DFT results

When amorphous Hf56Al24Si20 oxynitride with 50% N is calculated with r²SCAN with HSE06's shift (remark: a learned potential made the glass), the calculated Tauc gap is 3.75 eV and the n at 633 nm is 2.212.